First-principles data

Crystal & Symmetry & Method & Remark & Total-energy difference E − E(ordered Pm) [meV atom⁻¹] \\
\hline
monoclinic ordered Ga0.75Al0.25As & Cc, monoclinic & PET-OMat-S (machine-learned potential) & - & 0.021 \\
orthorhombic AlGaIn2Sb4 & Fmm2, orthorhombic & WC & doubtful: it includes the strain energy of another functional's geometry & -0.627 \\